Calculated properties

| Crystal | System | Functional | Sn-O Wiberg bond order (bond to the leaving group) | q_IAO(central Sn) [e] | Leaving O atom charge (IAO) [e] |
|---|---|---|---|---|---|
| second intermediate of Sn-O bond cleavage by H₂O₂ (O-O bond intact) in water, computed on the Sn(OH)₂F-OSn(OH)₃ cluster model of SnO₂ | 3 further explicit waters, etchant at 1 mol/L, a path on which the metal first binds the new group; at this point: with the bond whole and a new group other than water on the metal | ωB97M-V/SMD//B3LYP-D4 | 0.46 | 2.00 | -0.85 |